Calculations on an O atom (bonded to 2 In, 1 Ga and 1 Zn; 3.06 Å from the defect) at an O vacancy (charge +2; the missing O was bonded to 1 In, 1 Ga and 1 Zn; nearest metals In at 2.2 Å, Ga at 2.4 Å, Zn at 2.7 Å, Zn at 2.8 Å and In at 3.2 Å) in amorphous InGaZnO4 with LAK on r2SCAN geometries (remark: such values missed their lab check; a learned potential made the glass) yield a quadrupole coupling C_Q of ¹⁷O of 3.06 MHz.
With HSE06 on r2SCAN geometries, we obtain for an O atom (bonded to 1 In, 1 Ga and 2 Zn; 2.91 Å from the defect) at interstitial H (charge -1; as H on metal; nearest metals In at 1.8 Å, In at 1.9 Å, Zn at 3.1 Å, In at 3.3 Å and Ga at 3.3 Å) in amorphous In-Ga-Zn oxide (In:Ga:Zn = 4:1:1) (remark: such values missed their lab check; a learned potential made the glass; usually not the lowest form at this charge) a quadrupole coupling C_Q of ¹⁷O of 2.83 MHz.
Calculations on an O atom (bonded to 2 In and 1 Zn; 3.16 Å from the defect) at an O vacancy holding one H (charge +1; as H on metal; the missing O was bonded to 3 In and 1 Zn; nearest metals Zn at 1.8 Å, In at 2.2 Å, In at 2.4 Å, In at 2.6 Å and In at 3.2 Å) in In-Ga-Zn oxide (amorphous, 2:1:2 metal atomic ratio) with HSE06 on r2SCAN geometries (remark: such values missed their lab check; a learned potential made the glass) yield a quadrupole coupling C_Q of ¹⁷O of 5.02 MHz.
With r2SCAN, we obtain for an O atom (neighbours Ga at 1.84 Å (which has 4 O), In at 2.10 Å (4 O), In at 2.20 Å (5 O); 2.59 Å from the defect) at an O vacancy holding one H (charge -1; as H on metal; the missing O was bonded to 2 In and 2 Zn; nearest metals Zn at 1.5 Å, Zn at 2.1 Å, In at 2.5 Å, In at 2.5 Å and In at 2.9 Å) in In-Ga-Zn oxide (amorphous, 2:1:1 metal atomic ratio) (remark: such values missed their lab check; a learned potential made the glass; it may ionize in a larger cell; metals trap two of the electrons, and in HSE06 such forms are almost never as stable as charge +1; includes a lasting rearrangement of the glass) a quadrupole coupling C_Q of ¹⁷O of 6.13 MHz and a field-gradient asymmetry η of 0.23.
Calculations on an O atom (bonded to 1 In and 2 Zn; to 1 In and 3 Zn without the defect; 2.95 Å from the defect) at an O vacancy holding one H (charge -1; as H on metal; the missing O was bonded to 1 In and 3 Zn; nearest metals Zn at 1.5 Å, Zn at 2.0 Å, Zn at 2.1 Å, In at 2.1 Å and In at 3.5 Å) in amorphous In-Zn oxide (In:Zn = 1:3) with LAK on r2SCAN geometries (remark: such values missed their lab check; a learned potential made the glass; it may ionize in a larger cell; metals trap two of the electrons, and in HSE06 such forms are almost never as stable as charge +1) yield a quadrupole coupling C_Q of ¹⁷O of -2.86 MHz.
Calculations on an O atom (bonded to 1 Ga and 3 Zn; 3.02 Å from the defect) at interstitial H (charge -1; as a hydroxyl; nearest metals Zn at 2.4 Å, Ga at 2.5 Å, Zn at 2.6 Å, In at 2.8 Å and In at 3.0 Å) in In-Ga-Zn oxide (amorphous, 5:1:6 metal atomic ratio) with HSE06 on r2SCAN geometries (remark: such values missed their lab check; a learned potential made the glass; it may ionize in a larger cell; metals trap two of the electrons, and in HSE06 such forms are almost never as stable as charge +1) yield a quadrupole coupling C_Q of ¹⁷O of -3.49 MHz.
With HSE06 on r2SCAN geometries, we obtain for an O atom (bonded to 2 Ga and 1 Zn at 1.81 to 1.99 Å) in amorphous Ga-Zn-O with Ga:Zn = 1:1 (defect-free, quenched sample 2) (remark: such values missed their lab check; a learned potential made the glass) a quadrupole coupling C_Q of ¹⁷O of 6.24 MHz.
Calculations on an O atom (bonded to 1 In and 2 Ga; 2.07 Å from the defect) at interstitial H (charge +1; as a hydroxyl; nearest metals In at 2.6 Å, In at 2.7 Å, Ga at 2.9 Å, In at 3.0 Å and Ga at 3.1 Å) in In-Ga-Zn oxide (amorphous, 3:1:2 metal atomic ratio) with HSE06 on r2SCAN geometries (remark: such values missed their lab check; a learned potential made the glass) yield a quadrupole coupling C_Q of ¹⁷O of 4.50 MHz.
Calculations on an O atom (bonded to 2 In and 2 Zn at 1.96 to 2.18 Å) in In-Ga-Zn oxide (amorphous, 5:1:3 metal atomic ratio) (defect-free, quenched sample 2) with HSE06 on r2SCAN geometries (remark: such values missed their lab check; a learned potential made the glass; the sign means little, as η is near 1) yield a quadrupole coupling C_Q of ¹⁷O of 1.92 MHz.
With r2SCAN with semicore states, we obtain for an O atom (bonded to 3 In at 2.01 to 2.12 Å) in amorphous In2O3 (defect-free, quenched sample 4) (remark: such values missed their lab check; a learned potential made the glass) a quadrupole coupling C_Q of ¹⁷O of 4.05 MHz.
With HSE06 on r2SCAN geometries, we obtain for an O atom (bonded to 2 Ga and 1 Zn; 3.13 Å from the defect) at interstitial H (charge +1; as a hydroxyl; nearest metals Ga at 2.4 Å, Zn at 2.6 Å, Zn at 2.8 Å, Ga at 2.8 Å and In at 3.0 Å) in In-Ga-Zn oxide (amorphous, 1:1:2 metal atomic ratio) (remark: such values missed their lab check; a learned potential made the glass) a quadrupole coupling C_Q of ¹⁷O of -4.36 MHz.
With LAK on r2SCAN geometries, we obtain for an O atom (bonded to 3 In and 1 Zn; 2.21 Å from the defect) at an O vacancy (charge +2; the missing O was bonded to 2 In and 2 Zn; nearest metals In at 2.0 Å, Zn at 2.3 Å, Zn at 2.3 Å, In at 3.0 Å and Zn at 3.4 Å) in amorphous In-Ga-Zn oxide (In:Ga:Zn = 3:1:1) (remark: such values missed their lab check; a learned potential made the glass; includes a lasting rearrangement of the glass) a quadrupole coupling C_Q of ¹⁷O of -2.19 MHz.
Calculations on an O atom (bonded to 3 In and 1 Ga; 3.52 Å from the defect) at an O vacancy (charge +2; the missing O was bonded to 3 In and 1 Zn; nearest metals Zn at 2.1 Å, In at 2.2 Å, In at 2.3 Å, In at 2.3 Å and Ga at 3.4 Å) in In-Ga-Zn oxide (amorphous, 10:1:1 metal atomic ratio) with LAK on r2SCAN geometries (remark: such values missed their lab check; a learned potential made the glass) yield a quadrupole coupling C_Q of ¹⁷O of -2.62 MHz.
With LAK on r2SCAN geometries, we obtain for an O atom (bonded to 3 Ga; 2.88 Å from the defect) at an O vacancy (charge 0; the missing O was bonded to 1 In and 2 Ga; nearest metals Ga at 1.7 Å, Ga at 1.7 Å, In at 2.5 Å, In at 2.9 Å and Ga at 3.2 Å) in amorphous In-Ga-O with In:Ga = 1:1 (remark: such values missed their lab check; a learned potential made the glass) a quadrupole coupling C_Q of ¹⁷O of 4.43 MHz.
Calculations on an O atom (bonded to 2 In and 2 Ga at 1.83 to 2.57 Å) in In-Ga-Zn oxide (amorphous, 3:2:1 metal atomic ratio) (defect-free, quenched sample 2) with HSE06 on r2SCAN geometries (remark: such values missed their lab check; a learned potential made the glass; the sign means little, as η is near 1) yield a quadrupole coupling C_Q of ¹⁷O of -3.00 MHz.
With HSE06 on r2SCAN geometries, we obtain for an O atom (bonded to 1 In and 3 Zn; 3.98 Å from the defect) at an O vacancy holding one H (charge -1; as H on metal; the missing O was bonded to 1 In and 3 Ga; nearest metals Ga at 1.8 Å, Ga at 2.2 Å, In at 2.2 Å, Ga at 2.4 Å and Ga at 3.0 Å) in In-Ga-Zn oxide (amorphous, 1:3:2 metal atomic ratio) (remark: such values missed their lab check; a learned potential made the glass; metals trap two of the electrons, and in HSE06 such forms are almost never as stable as charge +1; includes a lasting rearrangement of the glass) a quadrupole coupling C_Q of ¹⁷O of 1.94 MHz.